Computed values

compound  symmetry  system  theory  maximum atomic displacement in the host lattice [angstrom]
pyrochlore lanthanum dititanate  -  neutral Li interstitial, supercell of 44 atoms  r2SCAN meta-GGA  0.169
triclinic Cd4S5SeZn2  P1, No. 1  neutral H interstitial, supercell of 24 atoms  DFT (PBE)  0.542
tetragonal Ba2O6TiZr  P4mm, No. 99  neutral O self-interstitial, supercell of 30 atoms  DFT (PBEsol)  0.615
YHg  Pm-3m  neutral Hg interstitial, 32-atom cell  r2SCAN meta-GGA  1.288
open-framework silicon (Si24)  Cmcm, No. 63  neutral Li interstitial, supercell of 36 atoms  DFT (PBE)  0.055
rhombohedral Al2AsGa2P3  R3m, No. 160  neutral P self-interstitial, supercell of 32 atoms  DFT (PBEsol)  1.323
aluminum nitride (AlN)  -  neutral Al self-interstitial, supercell of 36 atoms  DFT (PBE)  1.875
MnSe  R-3m  neutral H interstitial, 28-atom cell  DFT (PBEsol)  0.473
CSnTi2 MAX phase  -  neutral H interstitial, supercell of 32 atoms  DFT (PBE)  0.135
rock-salt VC  Fm-3m  neutral H interstitial, 32-atom cell  DFT (PBEsol)  0.148
wurtzite ZnTe  P63mc  neutral Zn interstitial, 36-atom cell  DFT (PBE)  0.070
cubic H6LiNaSi  F-43m, No. 216  neutral O interstitial, supercell of 36 atoms  r2SCAN meta-GGA  1.430
WC-type niobium nitride  P-6m2, No. 187  neutral B interstitial, supercell of 36 atoms  DFT (PBEsol)  0.075
Ba2NaOsO6  Fm-3m  neutral H interstitial, 30-atom cell  DFT (PBE)  0.563
trigonal MoP3TaW  P3m1, No. 156  neutral Ta self-interstitial, supercell of 24 atoms  r2SCAN meta-GGA  2.554
trigonal CGeSi2  P3m1, No. 156  neutral Li interstitial, supercell of 32 atoms  DFT (PBE)  0.174
monoclinic Al2AsGa2N3  Cm, No. 8  neutral N self-interstitial, supercell of 32 atoms  DFT (PBE)  0.692
L12 Ni3Pt  Pm-3m, No. 221  neutral C interstitial, supercell of 32 atoms  DFT (PBE)  0.052
trigonal HfS4Zr  P-3m1, No. 164  neutral S self-interstitial, supercell of 36 atoms  PBE+D3(BJ)  1.038
Hf3ZrO8  I-42m  neutral H interstitial, 24-atom cell  DFT (PBE)  0.505
Ga3AsSb2  P3m1  neutral Sb interstitial, 24-atom cell  DFT (PBE)  1.924
monoclinic NbO8TaY2  C2, No. 5  neutral vacant O site (site 3 of 4), supercell of 24 atoms  DFT (PBE)  0.256
Co2Sb  P4/nmm  neutral O interstitial, 24-atom cell  DFT (PBEsol)  0.196
trigonal N2NbTa  P-3m1, No. 164  neutral B interstitial, biaxially strained by +1.2% in the (0001) plane, cell of 32 atoms  DFT (PBE)  1.532
triclinic C3Hf2N3Ti4  P1, No. 1  neutral H interstitial, supercell of 24 atoms  r2SCAN meta-GGA  0.099
trigonal Ga3InSSe3  P3m1, No. 156  neutral Ga self-interstitial, supercell of 32 atoms  PBE+D3(BJ)  0.353
trigonal germanium nitride (Ge3N4)  P31c, No. 159  neutral N self-interstitial, supercell of 28 atoms  DFT-LDA  0.349
hexagonal niobium diselenide (NbSe2)  P63/mmc, No. 194  neutral Nb self-interstitial, supercell of 36 atoms  PBE+D3(BJ)  0.178
orthorhombic GeO4Sn  Cmmm, No. 65  neutral F interstitial, supercell of 24 atoms  DFT (PBEsol)  0.912
rhombohedral AlGaO6Sc2  R3, No. 146  neutral Li interstitial, supercell of 40 atoms  DFT (PBEsol)  0.538
monoclinic Al3GaN4  Pm, No. 6  neutral O interstitial, supercell of 32 atoms  DFT (PBE)  0.582
rhombohedral Ge9Si  R3m, No. 160  neutral Cu interstitial, supercell of 40 atoms  DFT (PBEsol)  0.056